isolated system of one neutral lithium atom and one neutral xenon atom, lowest potential curve found, separated-atom asymptote set to zero
functional: scalar-relativistic Hartree-Fock
remark: not checked against measurements
interaction energy (2.4 Å apart): 0.649 eV
interaction energy (2.6 Å apart): 0.431 eV
interaction energy (2.8 Å apart): 0.315 eV
interaction energy (3 Å apart): 0.244 eV
interaction energy (3.25 Å apart): 0.183 eV
interaction energy (3.5 Å apart): 0.136 eV

isolated system of one neutral scandium atom and one neutral rubidium atom, lowest potential curve found, separated-atom asymptote set to zero
functional: scalar-relativistic ωB97M-V
remark: not checked against measurements
interaction energy (2 Å apart): 4.202 eV
interaction energy (2.2 Å apart): 2.234 eV
interaction energy (2.4 Å apart): 1.250 eV
interaction energy (2.6 Å apart): 0.722 eV
interaction energy (2.8 Å apart): 0.419 eV
interaction energy (3 Å apart): 0.251 eV

an isolated pair of neutral O and Zn atoms, lowest electronic state found, relative to the separate atoms
functional: scalar-relativistic r²SCAN
remark: not checked against measurements
interaction energy (0.4 Å apart): 925.9 eV
interaction energy (0.45 Å apart): 645.5 eV
interaction energy (0.5 Å apart): 459.7 eV
interaction energy (0.6 Å apart): 247.9 eV
interaction energy (0.7 Å apart): 142.6 eV
interaction energy (0.8 Å apart): 84.71 eV

isolated system of one neutral cadmium atom and one neutral xenon atom, lowest potential curve found, separated-atom asymptote set to zero
functional: scalar-relativistic r²SCAN
remark: not checked against measurements
interaction energy (0.8 Å apart): 737.5 eV
interaction energy (0.9 Å apart): 472.1 eV
interaction energy (1 Å apart): 300.5 eV
interaction energy (1.1 Å apart): 193.2 eV
interaction energy (1.2 Å apart): 126.5 eV
interaction energy (1.3 Å apart): 84.65 eV

isolated system of one neutral fluorine atom and one neutral manganese atom, lowest potential curve found, separated-atom asymptote set to zero
functional: scalar-relativistic CCSD(T)
remark: not checked against measurements
interaction energy (0.4 Å apart): 933.5 eV
interaction energy (0.45 Å apart): 653.4 eV
interaction energy (0.5 Å apart): 460.7 eV
interaction energy (0.6 Å apart): 240.0 eV
interaction energy (0.7 Å apart): 134.0 eV
interaction energy (0.8 Å apart): 79.75 eV

isolated system of one neutral copper atom and one neutral iridium atom, lowest potential curve found, separated-atom asymptote set to zero
functional: scalar-relativistic r²SCAN
remark: not checked against measurements; lacks spin-orbit coupling, which matters here
interaction energy (1.6 Å apart): 6.824 eV
interaction energy (1.8 Å apart): 0.497 eV
interaction energy (2 Å apart): -1.864 eV
interaction energy (2.2 Å apart): -2.517 eV

isolated system of one neutral niobium atom and one neutral cadmium atom, lowest potential curve found, separated-atom asymptote set to zero
functional: scalar-relativistic PBE0
remark: not checked against measurements
interaction energy (0.3 Å apart): 11506.5 eV
interaction energy (0.35 Å apart): 7913.4 eV
interaction energy (0.4 Å apart): 5457.5 eV
interaction energy (0.45 Å apart): 3870.6 eV
interaction energy (0.5 Å apart): 2842.6 eV
interaction energy (0.6 Å apart): 1635.1 eV

isolated system of one neutral germanium atom and one neutral lead atom, lowest potential curve found, separated-atom asymptote set to zero
functional: scalar-relativistic Hartree-Fock
remark: not checked against measurements
interaction energy (0.8 Å apart): 584.8 eV
interaction energy (0.9 Å apart): 360.1 eV
interaction energy (1 Å apart): 223.0 eV

an isolated pair of neutral B and Sn atoms, lowest electronic state found, relative to the separate atoms
functional: scalar-relativistic ωB97M-V
remark: not checked against measurements
interaction energy (1.5 Å apart): 4.171 eV
interaction energy (1.6 Å apart): 1.811 eV
interaction energy (1.8 Å apart): -1.044 eV
interaction energy (2 Å apart): -2.229 eV

isolated system of one neutral aluminum atom and one neutral tin atom, lowest potential curve found, separated-atom asymptote set to zero
functional: scalar-relativistic CCSD(T)
remark: not checked against measurements
interaction energy (1.2 Å apart): 46.44 eV
interaction energy (1.3 Å apart): 31.42 eV
interaction energy (1.4 Å apart): 21.42 eV
interaction energy (1.5 Å apart): 14.53 eV
interaction energy (1.6 Å apart): 9.650 eV
interaction energy (1.8 Å apart): 3.581 eV

isolated system of one neutral nickel atom and one neutral copper atom, lowest potential curve found, separated-atom asymptote set to zero
functional: scalar-relativistic LDA
remark: not checked against measurements
interaction energy (2 Å apart): -2.768 eV

isolated system of one neutral yttrium atom and one neutral iridium atom, lowest potential curve found, separated-atom asymptote set to zero
functional: scalar-relativistic r²SCAN
remark: not checked against measurements
interaction energy (0.8 Å apart): 632.4 eV
interaction energy (0.9 Å apart): 378.9 eV
interaction energy (1 Å apart): 228.3 eV